DFT results

* Li2PtF6 [Fm-3m]: SevenNet-0+D3(BJ) (machine-learned potential) lowest optical phonon frequency at Γ (imaginary shown as negative) -257.5 cm⁻¹
* Ba2CdGa7 [P-4m2]: PET-OMat-S (machine-learned potential) lowest optical phonon frequency at Γ (imaginary shown as negative) 43.67 cm⁻¹
* Co2Hf3Si4 [#12]: PET-OMat-S (machine-learned potential) lowest optical phonon frequency at Γ (imaginary shown as negative) 67.18 cm⁻¹
* SrMgO4 [#5]: MACE-MPA-0 (machine-learned potential) lowest optical phonon frequency at Γ (imaginary shown as negative) 128.6 cm⁻¹